formula & system & method & remark & Arrhenius Ea for molecular desorption at 250 °C [eV] & log10 of the molecular desorption rate constant in s⁻¹ at 150 °C & log10 of the molecular desorption rate constant in s⁻¹ at 250 °C & log10 of the molecular desorption rate constant in s⁻¹ at 350 °C & log10 of the molecular desorption rate constant in s⁻¹ at 450 °C \\
\hline
amorphous SiO2 with 4.1 OH per nm² & tricarbonyl(trimethylenemethane)ruthenium adsorbed, 1.45 nm² cell & transition-state theory on ωB97M-V//r2SCAN+rVV10 & not checked against measurements; one patch of a glass that a learned potential made; the reference surface relaxed to a lower form; the slab has a lower form & 0.77 & 8.4 & 10.2 & 11.4 & 12.2 \\